* AlₓGa₁₋ₓN (x = 0.25)/In₀.₃₁₂₅Al₀.₆₂₅Ga₀.₀₆₂₅N interface, coherently strained to (101̄0)-oriented GaN: HSE06 with spin–orbit coupling electron barrier from the first layer into the second layer -0.472 eV, computed bandgap of the first layer 3.620 eV, computed bandgap of the second layer 3.008 eV
* Al0.125Ga0.875P/Al0.5Ga0.5P on Al0.5Ga0.5P(001): HSE06 with spin–orbit coupling electron barrier from the first layer into the second layer -0.211 eV, hole barrier from the first layer into the second layer 0.231 eV, computed bandgap of the first layer 2.213 eV, computed bandgap of the second layer 2.233 eV
* Al0.9375Ga0.0625As0.9375Sb0.0625/Al0.25Ga0.75As on GaAs(110): HSE06 with spin–orbit coupling electron barrier from the first layer into the second layer 0.089 eV, hole barrier from the first layer into the second layer -0.233 eV, computed bandgap of the first layer 1.769 eV, computed bandgap of the second layer 1.624 eV
* InₓAl₁₋ₓP (x = 0.8125)/InₓGa₁₋ₓP (x = 0.8125) interface, coherently strained to (110)-oriented In₀.₈₁₂₅Ga₀.₁₈₇₅P: HSE06 with spin–orbit coupling electron barrier from the first layer into the second layer -0.207 eV, hole barrier from the first layer into the second layer -0.094 eV, computed bandgap of the first layer 1.826 eV, computed bandgap of the second layer 1.524 eV
* AlAs/Al0.1875Ga0.8125As0.875P0.125 on GaAs(110): HSE06 with spin–orbit coupling electron barrier from the first layer into the second layer 0.071 eV, hole barrier from the first layer into the second layer -0.425 eV, computed bandgap of the first layer 1.969 eV, computed bandgap of the second layer 1.615 eV
* KTaO₃/LaAlₓGa₁₋ₓO₃ (x = 0.5) interface, coherently strained to (001)-oriented LaGaO₃: a dielectric-dependent hybrid with spin–orbit coupling (remark: this method failed a lab check: barrier for electrons) electron barrier from the first layer into the second layer 2.040 eV
* CdS₁₋ₓSeₓ (x = 0.3125)/ZnSe interface, coherently strained to (001)-oriented Hg₀.₆₈₇₅Zn₀.₃₁₂₅S: HSE06 with spin–orbit coupling electron barrier from the first layer into the second layer 0.792 eV, hole barrier from the first layer into the second layer -0.314 eV, computed bandgap of the first layer 1.731 eV, computed bandgap of the second layer 2.209 eV
* β-AlₓIn₁₋ₓGaO₃ (x = 0.5)/β-Al₀.₂₅In₀.₂₅Ga₁.₅O₃ interface, coherently strained to (001)-oriented β-Ga₂O₃: a dielectric-dependent hybrid with spin–orbit coupling electron barrier from the first layer into the second layer 0.029 eV, computed bandgap of the first layer 4.815 eV, computed bandgap of the second layer 5.036 eV
* AlₓGa₁₋ₓSb (x = 0.0625)/In₀.₂₅Al₀.₇₅P₀.₁₈₇₅Sb₀.₈₁₂₅ interface, coherently strained to (110)-oriented GaSb: HSE06 with spin–orbit coupling electron barrier from the first layer into the second layer 0.316 eV, hole barrier from the first layer into the second layer 0.401 eV, computed bandgap of the first layer 0.640 eV, computed bandgap of the second layer 1.357 eV
* Cd₀.₁₈₇₅Mg₀.₈₁₂₅S₀.₃₁₂₅Se₀.₆₈₇₅/Zn₀.₇₅Mg₀.₂₅S₀.₅₆₂₅Se₀.₄₃₇₅ interface, coherently strained to (001)-oriented GaAs: HSE06 with spin–orbit coupling electron barrier from the first layer into the second layer 0.040 eV, hole barrier from the first layer into the second layer -0.177 eV, computed bandgap of the first layer 3.046 eV, computed bandgap of the second layer 2.909 eV
* BiGaₓSc₁₋ₓO₃ (x = 0.25)/SrTiO₃ interface, coherently strained to (001)-oriented SrTiO₃: a dielectric-dependent hybrid with spin–orbit coupling (remark: this method failed a lab check: barrier for electrons) electron barrier from the first layer into the second layer -0.775 eV
* InₓAl₁₋ₓP (x = 0.375)/In₀.₅Ga₀.₅As₀.₈₇₅P₀.₁₂₅ interface, coherently strained to (110)-oriented GaAs: HSE06 with spin–orbit coupling electron barrier from the first layer into the second layer -0.342 eV, hole barrier from the first layer into the second layer -0.933 eV, computed bandgap of the first layer 2.192 eV, computed bandgap of the second layer 0.917 eV